DFT results

MnNi6Zn [P4/mmm]; SevenNet-l3i5 (machine-learned potential); lowest optical-branch frequency at the BZ center (negative for an imaginary mode) 114.4 cm⁻¹
FePt2Ag [P4/mmm]; SevenNet-0 (machine-learned potential); ΔHf -0.06 eV atom⁻¹